Simulation summary

* Sc2Ga (P63/mmc): r2SCAN meta-GGA density of states at the Fermi level 0.82 per eV per atom
* tetragonal K₂NaIrO₄ (I4̄, tetragonal): r²SCAN shifted to the HSE06 gap calculated optical absorption onset relative to E_g 0.00 eV, direct-transition absorption onset at α = 10 × 10⁴ cm⁻¹ 3.52 eV, direct contribution to the absorption coefficient at 589 nm 1.7 per μm, ideal solar conversion efficiency of a 0.5 micron thick PV cell without phonon-assisted absorption 22.2 %
* tetragonal Ba₃Cu₂Sc₂O₅S₂ (I4/mmm, tetragonal): r²SCAN shifted to the HSE06 gap index of refraction at 589 nm for light polarized perpendicular to the c-axis 2.34, RI at 589 nm (along c) 2.29
* monoclinic Y₃Ag₄In₂ (C2/m, monoclinic): r2SCAN meta-GGA imaginary part of the interband dielectric function at 3 eV 7.3, imaginary part of the interband dielectric function at 5 eV 7.5